We ran r2SCAN+rVV10 on the reaction Si-O-H* + LaCp3 → Si-O-La(C5H5)2* + CpH (next cycle's ligand exchange; following O-H* + SiCl4 → O-SiCl3* + HCl and then O-SiCl3* + H2O → O-SiCl2(OH)* + HCl and then O-SiCl2(OH)* + H2O → O-SiCl(OH)2* + HCl and then O-SiCl(OH)2* + H2O → O-Si(OH)3* + HCl; the grafted Si is bonded to one O of the surface) on α-cristobalite SiO2(101) with a single-silanol density of 4.9 nm⁻² (lateral cell size 1.63 nm²) and found that its top of the slab's occupied states referenced to vacuum after the step once any gaseous product has left is -5.44 eV, its slab LUMO energy relative to vacuum after the reaction step (any gaseous product removed) is -1.54 eV and its shift in the cell's dipole toward the vacuum after the step and purge of any gaseous product, referenced to the pre-step surface is 0.80 e Å. We ran r2SCAN on a Ga atom (with a share of the trapped electrons; neighbours O at 1.86, 1.93 and 1.98 Å; nearest metal Ga at 2.44 Å; 1.39 Å from the defect) at an O vacancy with one H 3.0 Å away (charge -1; as H on metal; the missing O was bonded to 3 Ga; the metals nearest to the vacant site are Ga at 1.4 Å, Ga at 1.7 Å, Ga at 2.2 Å, Ga at 3.5 Å and Ga at 3.5 Å) in amorphous InGaO_x (In/Ga = 1/5) (remark: such values missed their lab check; a learned potential made the glass; metals trap two of the electrons, and in HSE06 such forms are almost never as stable as charge +1; includes a lasting rearrangement of the glass; the sign means little, as η is near 1) and found that its ⁷¹Ga NMR quadrupolar coupling parameter C_Q is -20.4 MHz and its asymmetry parameter of the nuclear quadrupole interaction is 0.93. We ran PBEsol on HSE06 geometries on strontium replacing hafnium complexed with a vacant oxygen site in HfZrO4 (HZO) [Pc, monoclinic] (polar orthorhombic phase, Hf and Zr in alternate (001) planes, charge +1, spin 1/2, on the O site with 2 Hf and 1 Zr at a mean 2.11 Å, about C1 symmetry, nucleus: Hf with 8 O at 2.05 to 2.83 Å, 2.83 Å from the atom with the most spin) (remark: this charge is never the stable one; the isotropic part lacks core polarization) and found that its isotropic hyperfine coupling constant of ¹⁷⁷Hf is -7.43 MHz and its dipolar ¹⁷⁷Hf hyperfine coupling constant T (A∥ = a_iso + 2T) is -0.30 MHz. When a surface Hf atom (bonded to 6 O, and to O of the adsorbate; 1.4 Å below the adsorbate-free surface's top heavy atom) beside adsorbed atomic O on pristine (-111) facet of m-HfO2 (adsorbed at an areal density of 0.76/nm²) is calculated with HSE06 ΔSCF on r2SCAN+rVV10 geometries (remark: its lab check passed, but had no case like this; its calibration, in a metal, may not carry over; less sure for a transition metal in a compound), the EB(Hf 4f7/2) (adsorbate-free surface E_vac = 0, calibrated to one experimental line) is 21.87 eV. When reconstructed amorphous Si3N4 containing F and NH, after substituting 3 F for each of 1.7 N per nm² (A = 1.16 nm² per surface cell) is calculated with r2SCAN+rVV10 (remark: a rebuilt layer, which a real surface needn't reach; one patch of a glass that a learned potential made), the ΔE_vac vs. the unmodified surface (referenced to the potential deep in the slab) is 0.57 eV. We ran r2SCAN on gold at a substitutional site complexed with fluorine at an interstitial site in c-silicon (most stable configuration of each charge state) and found that its minimum principal component of the elastic dipole tensor, charge state -1, Fermi level at the valence band maximum (positive for expansion) is -0.3 eV, its P2 (principal elastic dipole components ordered P1 ≤ P2 ≤ P3, positive = expansive), q = -1, EF = E_VBM is 11.3 eV and its largest elastic dipole eigenvalue at charge -1, Fermi energy at the valence-band maximum (positive if the lattice expands) is 17.3 eV. When the band of the antisymmetric Ru-B stretch of B bonded to three Ru (the lower in wavenumber of 2 such; one mode per cell) at the reacting site after the step BH3 → BH2* + H* on clean Ru(0001) surface (A_cell = 1.0 nm²) is calculated with rev-vdW-DF2 (remark: such values missed their lab check in r2SCAN+rVV10; the product may have lower forms), the harmonic wavenumber is 384 cm-1. When an O atom (bonded to 4 Zn; 3.53 Å from the defect) at an O vacancy (charge +2; the missing O was bonded to 4 Zn; nearest metals Zn at 1.9 Å, Zn at 2.2 Å, Zn at 2.5 Å, Zn at 2.5 Å and Zn at 3.3 Å) in amorphous In-Zn oxide (In:Zn = 1:5) is calculated with HSE06 on r2SCAN geometries (remark: such values missed their lab check; a learned potential made the glass), the nuclear quadrupole coupling constant C_Q of ¹⁷O is -2.00 MHz. When a bilayer of GaSe-type In2SeTe (Te-In-In-Se from the bottom) on GaSe-type In2SeTe (Se-In-In-Te from the bottom) midway between AbbA BaaB and AbbA CbbC stacking (stacking notation starts at the bottom, capitals mark anions) is calculated with LDA (remark: not checked against measurements), the E_rel vs. AbbA BaaB stacking is 28.04 meV per unit cell and the vertical separation between the closest atomic planes of neighboring layers is 3.316 Å. We ran r2SCAN on r2SCAN+rVV10 geometries on vanadium-doped 2H-WS2 (P63/mmc) at a doping level of 5.7×10²⁰ atoms/cm³ (3.12% W-site substitution) (non-SOC calculation, bulk layered phase, ordered array of charge-neutral dopants, undoped lattice constants from r2SCAN+rVV10) (remark: the same calculation in HSE06 missed its lab check) and found that its optical effective mass of the undoped host at the same hole concentration in the rigid-band approximation is 0.765 m_0 and its unscreened plasma energy of the undoped host in the rigid-band approximation at the same hole concentration is 1.02 eV. When the reaction PH3(g) → PH2* + H* (dissociative adsorption; PH2 goes to the Al atom and H to the N atom) at two bonded surface atoms (bare Al and bare N) on bare (11-20) face of AlN (lateral cell size 1.07 nm²) is calculated with r2SCAN+rVV10 (remark: charges from the smooth valence density), the QTAIM charge on the reacting N atom at the transition state is -2.20 e, the QTAIM charge on the reacting Al atom at the transition state is 2.37 e, the QTAIM charge on the reacting P atom at the transition state is 0.51 e and the QTAIM charge on the reacting H atom at the transition state is 0.20 e. We ran LC-ωPBE-D3(BJ)/SMD//B3LYP-D4 with no outer waters and a literature proton hydration energy on the aqueous equilibrium [Sn(NH2OH)(H2O)4]²⁺ ⇌ [Sn(NH2OH)(OH)(H2O)2]⁺ + H2O + H⁺ (ligand, in any protonation state: hydroxylamine) (remark: the same calculation in ωB97M-V/SMD missed its lab check; the method's mean absolute error on like measurements is 4.1 log units) and found that its pK_a at 25 °C is -0.4.